Crystal; Symmetry; System; Functional; Remark; Result
amorphous In-Ga-Zn oxide (In:Ga:Zn = 3:1:1); -; "O atom (bonded to 3 In and 1 Zn; 2.81 Å from the defect) at an O vacancy holding two H (charge 0; as two H on metals; the missing O was bonded to 2 In and 2 Zn; nearest metals Zn at 1.9 Å, In at 2.2 Å, Zn at 2.5 Å, In at 2.5 Å and Zn at 3.0 Å)"; r2SCAN meta-GGA; "such values missed their lab check; a learned potential made the glass"; "C_Q (e²qQ/h) of ¹⁷O 3.11 MHz; EFG tensor asymmetry 0.46"
amorphous In-Ga-Zn oxide (In:Ga:Zn = 1:3:2); -; "Ga atom (bonded to 4 O; 3.71 Å from the defect) at interstitial H (charge +1; as a hydroxyl; nearest metals Ga at 2.4 Å, Zn at 2.5 Å, Ga at 2.9 Å, In at 3.0 Å and In at 3.0 Å)"; r2SCAN meta-GGA; "such values missed their lab check; a learned potential made the glass"; "C_Q(⁷¹Ga) -14.3 MHz; EFG tensor asymmetry 0.60"
IrAl; Pm-3m; unsupported Ø 0.96 nm nanowire with [111] axial orientation, made, 28 atoms per repeat, as Al14Ir14, 300 K, current along the wire; r2SCAN meta-GGA; "not checked against measurements; magnetic here, unlike the bulk, perhaps spuriously; functionals differ widely on its moments; another spin state competes; the k-mesh may miscount a channel"; "Sharvin conductance 3.75 G₀; area-normalized ballistic conductance 0.401 ×10¹⁵ S/m²; ballistic conductance per area normalized to the bulk value 1.30; (σ/τ)/(σ/τ)_bulk at equal constant τ 0.561; ratio of majority-spin to total ballistic conductance 29 %"
clean (111) facet of Cu; -; "HfCl4 adsorbed on a full inhibitor layer of benzotriazole (bound by benzotriazole → C6H4N3* + ½ H2; 4.7 per nm²), less one molecule per cell,, 1.48 nm² cell"; r2SCAN+rVV10; the inhibitors move aside, over an unknown barrier; "shortest distance from the molecule's Cl to the surface's Cu 2.54 Å; nearest-neighbor distance from the molecule's Hf to inhibitor N 2.25 Å; Hf height of the precursor above the pristine layer's top heavy atom -2.2 Å; Bader charge of the adsorbate -0.06 e"